ordered Sn$_{0.25}$Si$_{0.75}$C [P$\bar{4}$3m, No. 215], Al at the Sn position, 1 out of 4 / GGA-PBEsol / substitutional energy -0.9 eV
TiSn$_2$S$_3$Se$_3$ [P3m1, No. 156], neutral S on the Sn site (site 1 of 2), pure-element reservoirs, 36-atom supercell / PBE+D3(BJ) / formation energy 2.1 eV
LiCaGaAs$_2$(11$\bar{2}$0) slab [P3m1, No. 156], film thickness 8.3 Å / PET-MAD-S 1.6 (machine-learned potential) / surface formation energy 0.6 J/m^2
MoHfSe3Te [P3m1], neutral Se-on-Hf antisite, relative to the pure elements, supercell of 24 atoms / MACE-MPA-0 (machine-learned potential) (remark: doubtful: it includes the strain energy of another functional's geometry) / formation energy 3.4 eV